Simulation summary

## wurtzite GaN, magnesium atom occupying a gallium lattice site, charge 0, spin 1/2, about C1 symmetry, nucleus: Ga with 4 N at 1.90 to 1.96 Å, 1.9 Å from the atom with the most spin, mean of 2 alike
r²SCAN on HSE06 geometries results
remark: may not be the lowest state of this charge; the cell is far too small for this state
⁶⁹Ga quadrupole coupling constant: -11.2 MHz
∫(ρ↑ − ρ↓) dV over the atom's Voronoi cell: -0.001 electrons